DFT results

bare α-Al2O3(0001), surface O atom (bonded to 3 Al, and to Si of the adsorbate; 0.1 Å above the adsorbate-free surface's top heavy atom) beside intact adsorbed SiF2, coverage 0.73 per nm² / r2SCAN ΔSCF on r2SCAN+rVV10 geometries (remark: its lab check passed, but had no case like this; partly dissociated, with a bond stretched by over 18%; at best metastable, as a reacted form is lower) / O 1s core ionization energy (relative to the vacuum level of the surface with no adsorbate, calibrated using one experimental peak): 536.91 eV / O 1s binding energy shift relative to the substrate peak: 1.58 eV / initial-state contribution to the O 1s core-level shift relative to the substrate peak: 1.37 eV / final-state term of ΔEB(O 1s) relative to the substrate peak: 0.21 eV
OH- and NH-covered beta-phase Si3N4(0001) (6.0 and 6.0 per nm², respectively), surface O atom (bonded to H and Si, and to Al of the adsorbate; donating an H bond to N; 0.1 Å below the adsorbate-free surface's top heavy atom) beside intact adsorbed AlMe3, coverage 0.67 per nm² / HSE06 ΔSCF on r2SCAN+rVV10 geometries (remark: its lab check passed, but had no case like this; the surface is metastable, as it has a lower form) / O 1s core ionization energy (relative to the vacuum level of the surface with no adsorbate, calibrated using one experimental peak): 538.43 eV
hydroxylated bixbyite In2O3(111), with 3.4 bridging OH per nm², surface O atom (bonded to 3 In, and to Al of the adsorbate; 0.4 Å below the adsorbate-free surface's top heavy atom) beside the adsorbed product of the step O-H* + AlCl3 → O-AlCl2* + HCl, coverage 0.56 per nm² / PBEsol ΔSCF on r2SCAN+rVV10 geometries (remark: its lab check passed, but had no case like this; the product may have lower forms) / O 1s core ionization energy (relative to the vacuum level of the surface with no adsorbate, calibrated using one experimental peak): 534.70 eV / O 1s binding energy shift relative to the substrate peak: 0.65 eV
hydroxylated wurtzite ZnO(10-10) with 3.0 terminal OH, 3.0 bridging OH and 3.0 H2O per nm², surface O atom (bonded to H and Zn, and to Hf of the adsorbate; donating an H bond to O; 0.1 Å below the adsorbate-free surface's top heavy atom) beside the adsorbed product of the step O-H* + Hf(NEtMe)4 → O-Hf(NEtMe)3* + HNEtMe, coverage 0.75 per nm² / r2SCAN ΔSCF on r2SCAN+rVV10 geometries (remark: its lab check passed, but had no case like this; the product may have lower forms) / O 1s core ionization energy (relative to the vacuum level of the surface with no adsorbate, calibrated using one experimental peak): 535.45 eV / O 1s binding energy shift relative to the substrate peak: 0.50 eV / initial-state contribution to the O 1s core-level shift relative to the substrate peak: -0.40 eV / final-state term of ΔEB(O 1s) relative to the substrate peak: 0.90 eV